{"formula": "PdZn₃", "sg": "I4/mmm", "case": "(100) facet, 9.4 Å thick", "xc": "PBEsol", "vacuum work function [eV]": 4.46}
{"formula": "CHf₂Mg", "sg": "R3m", "case": "(112̄0) facet, 9.8 Å thick", "xc": "r2SCAN", "vacuum work function [eV]": 3.32}
{"formula": "IrIn2O6", "sg": "Pnnm", "case": "(001) surface, 13.1 Å film", "xc": "optB88-vdW", "vacuum work function [eV]": 5.19}
{"formula": "BaSc2As2", "sg": "I4/mmm", "case": "(101) surface, 4.2 Å film", "xc": "SCAN+rVV10", "vacuum work function [eV]": 3.10}
{"formula": "Pt₄Ta₃", "sg": "I4/mmm", "case": "(110) facet, 11.9 Å thick", "xc": "PBEsol", "vacuum work function [eV]": 4.91}
{"formula": "C₄HfMoNb₂", "sg": "C2/m", "case": "(010) facet, 4.7 Å thick", "xc": "HSE06", "vacuum work function [eV]": 3.90}
{"formula": "Fe3Co2Pt", "sg": "P-3m1", "case": "(10-10) surface, 10.5 Å film", "xc": "HSE06", "vacuum work function [eV]": 4.16}
{"formula": "HfS₈Ti₂Zr", "case": "Sc substituting for Ti (Sc(Ti)) in a sheet, on 1 of 6 sublattice sites", "xc": "r2SCAN", "remark": "doubtful", "vacuum work function [eV]": 6.81}
{"formula": "In₅Sc₄Ti", "sg": "P4/mmm", "case": "(110) facet, 6.6 Å thick", "xc": "HSE06", "vacuum work function [eV]": 3.89}
{"formula": "LaYS2", "sg": "R-3m", "case": "(11-20) surface, 5.9 Å film", "xc": "MS-PBEl", "vacuum work function [eV]": 2.08}
{"formula": "AlY₂Zn₂", "case": "(100)-oriented film, ~10 Å thick, indexed on the ordered crystal's axes, outermost Y replaced by Gd", "xc": "HSE12s", "vacuum work function [eV]": 2.79}
{"formula": "Mo₂TaW", "case": "(010)-oriented film, ~9 Å thick, indexed on the ordered crystal's axes, outermost Mo replaced by Ti", "xc": "HISS+SOC", "vacuum work function [eV]": 4.89}
{"formula": "Ge₃Lu₃Ru₂", "sg": "Cmcm", "case": "(010) facet, 10.5 Å thick", "xc": "r2SCAN", "vacuum work function [eV]": 3.21}
{"formula": "Al₃Ge₂Mg₃Pt", "sg": "P6̄2m", "case": "(101̄0) facet, 17.5 Å thick", "xc": "LDA", "vacuum work function [eV]": 4.08}
{"formula": "MgB4", "sg": "Pnma", "case": "(001) surface, 3.7 Å film", "xc": "optB86b-vdW", "vacuum work function [eV]": 4.15}
{"formula": "NiSe₂", "sg": "P3̄m1", "case": "2D sheet, thickness of 5 layers", "xc": "LDA", "vacuum work function [eV]": 5.07}